Within r2SCAN, Y₂Zn₅Al₃ (space group Ibam) is found to have a colour parameter L* of 78, a CIELAB a* (+ red, − green) of -1, a CIELAB b* of 0.00 and a colour coordinate C* (CIELAB) of 1.
V₃Mo₂Ru (space group Cmmm) was studied in r2SCAN, where its colour parameter L* equals 82, its CIELAB a* (+ red, − green) equals 0.00, its CIELAB b* equals 2 and its colour coordinate C* (CIELAB) equals 2.
Within r2SCAN, Mg6NiIn3 (space group Pnnm) is found to have a colour parameter L* of 90, a CIELAB a* (+ red, − green) of -1, a CIELAB b* of 0.00 and a colour coordinate C* (CIELAB) of 1.
ScNi₂In₂ (space group P4/nmm) was studied in r2SCAN, where its colour parameter L* equals 79, its CIELAB a* (+ red, − green) equals 1, its CIELAB b* equals 3 and its colour coordinate C* (CIELAB) equals 3.
Lu₅Pt₃ (space group P6₃/mcm) was studied in r2SCAN, where its colour parameter L* equals 79, its CIELAB a* (+ red, − green) equals 1, its CIELAB b* equals 5 and its colour coordinate C* (CIELAB) equals 5.
TaH (space group Cccm) was studied in r2SCAN, where its colour parameter L* equals 77, its CIELAB a* (+ red, − green) equals 1, its CIELAB b* equals 2 and its colour coordinate C* (CIELAB) equals 2.
Within r2SCAN, CaAuIn (space group P6̄2m) is found to have a colour parameter L* of 83, a CIELAB a* (+ red, − green) of -1, a CIELAB b* of 9 and a colour coordinate C* (CIELAB) of 9.
Within r2SCAN, Co₄NiPt (space group Pmmm) is found to have a colour parameter L* of 84, a CIELAB a* (+ red, − green) of 0.00, a CIELAB b* of 2 and a colour coordinate C* (CIELAB) of 2.
Within r2SCAN+rVV10, CuGeSe₃ (space group C2/m) is found to have a colour parameter L* of 63, a CIELAB a* (+ red, − green) of 4, a CIELAB b* of 1 and a colour coordinate C* (CIELAB) of 4.
Zr₃NiAu₂Al₃ (space group P6̄2m) was studied in r2SCAN, where its colour parameter L* equals 78, its CIELAB a* (+ red, − green) equals 2, its CIELAB b* equals 3 and its colour coordinate C* (CIELAB) equals 3.
Ag₄In (space group Fdd2) was studied in r2SCAN, where its colour parameter L* equals 90, its CIELAB a* (+ red, − green) equals -1, its CIELAB b* equals 2 and its colour coordinate C* (CIELAB) equals 3.
Within r2SCAN, DyGa3 (space group Pm-3m) is found to have a colour parameter L* of 87, a CIELAB a* (+ red, − green) of -2, a CIELAB b* of -1 and a colour coordinate C* (CIELAB) of 2.
La₂Ru₄IrB₄ (space group Fmmm) was studied in r2SCAN, where its colour parameter L* equals 72, its CIELAB a* (+ red, − green) equals 0.00, its CIELAB b* equals -1 and its colour coordinate C* (CIELAB) equals 1.
Within r2SCAN, C14 Laves phase Na2Ba (space group P63/mmc) is found to have a colour parameter L* of 89, a CIELAB a* (+ red, − green) of -3, a CIELAB b* of 9 and a colour coordinate C* (CIELAB) of 9.
Within r2SCAN, Sr₂MgAu₃In₄ (space group P4̄m2) is found to have a colour parameter L* of 81, a CIELAB a* (+ red, − green) of 5, a CIELAB b* of 10 and a colour coordinate C* (CIELAB) of 11.
Within r2SCAN, CaIn₂Ge (space group P4/mmm) is found to have a colour parameter L* of 90, a CIELAB a* (+ red, − green) of 1, a CIELAB b* of 2 and a colour coordinate C* (CIELAB) of 2.
Ta₆RuGa (space group Pm3̄) was studied in r2SCAN, where its colour parameter L* equals 86, its CIELAB a* (+ red, − green) equals -1, its CIELAB b* equals 8 and its colour coordinate C* (CIELAB) equals 8.
VB (space group Pnma) was studied in r2SCAN, where its colour parameter L* equals 77, its CIELAB a* (+ red, − green) equals 1, its CIELAB b* equals 1 and its colour coordinate C* (CIELAB) equals 2.
Ca₂Au₄Al₃Ge (space group P4̄m2) was studied in r2SCAN, where its colour parameter L* equals 87, its CIELAB a* (+ red, − green) equals -1, its CIELAB b* equals 9 and its colour coordinate C* (CIELAB) equals 9.
Within r2SCAN, RuRhAl₂ (space group Fm3̄m) is found to have a colour parameter L* of 68, a CIELAB a* (+ red, − green) of -1, a CIELAB b* of -1 and a colour coordinate C* (CIELAB) of 2.
Within r2SCAN+rVV10, Y₄BiSe₂ (space group Cmcm) is found to have a colour parameter L* of 70, a CIELAB a* (+ red, − green) of -1, a CIELAB b* of 12 and a colour coordinate C* (CIELAB) of 12.
CaPtGa₃ (space group Cmcm) was studied in r2SCAN, where its colour parameter L* equals 81, its CIELAB a* (+ red, − green) equals -1, its CIELAB b* equals 5 and its colour coordinate C* (CIELAB) equals 6.
Within r2SCAN, Cu₃ZrSe₄ (space group Amm2) is found to have a colour parameter L* of 69, a CIELAB a* (+ red, − green) of -3, a CIELAB b* of 10 and a colour coordinate C* (CIELAB) of 10.
Within r2SCAN, ZrTaCr (space group Imma) is found to have a colour parameter L* of 82, a CIELAB a* (+ red, − green) of 0.00, a CIELAB b* of 6 and a colour coordinate C* (CIELAB) of 6.